DFT (r2SCAN) run on orthorhombic SnIrS4 (No. 57) finished: enthalpy of formation = -0.5 eV per atom
DFT (r2SCAN) run on tetragonal Ta3Os2C3 (No. 139) finished: bulk modulus B0 = 341 GPa
r²SCAN+U run on V4SiO10 (P42/m) finished: largest local moment = 0.77 Bohr magnetons, saturation magnetization = 0.00 T, energy advantage of parallel spin alignment over the best alternative arrangement = -10 meV per magnetic atom
DFT (r2SCAN) run on trigonal Li6O2(O2) (No. 151) finished: average volume per atom = 9 A^3/atom
r²SCANh run on CsIO3 (R3m) finished: enthalpy of formation = -1.0 eV per atom [measured: CsIO3 (phase not stated): formation enthalpy -526.3 kJ/mol (298 K)]
DFT (r2SCAN) run on rhombohedral BaSr5TiRu3SbO18 (No. 146), (0001) facet finished: surface energy = 0.7 J m-2
r²SCAN+rVV10 run on triclinic Bi2S5 (No. 2) finished: enthalpy of formation = -0.3 eV per atom
r²SCAN+rVV10 run on SbBSeS3 (P21/c) finished: enthalpy of formation = -0.3 eV per atom
DFT (r2SCAN) run on RbAg2F4 (P21/m) finished: computed electronic band gap = 0.0 eV
r²SCAN+rVV10 run on monoclinic NiAu2As2 (No. 10) finished: mass density = 11.96 g/cc, signed distance to the hull of all other phases (positive above) = 31 meV/atom, cohesive energy per atom = 3.88 eV per atom, N(EF) = 0.33 per eV per atom
r²SCAN+rVV10 run on Sb4S3 (R-3m), (11-23) surface finished: surface energy = 0.5 J m-2
r²SCAN+rVV10 run on monoclinic LaPdBi2 (No. 11) finished: magnetization M = 0.0 μB per atom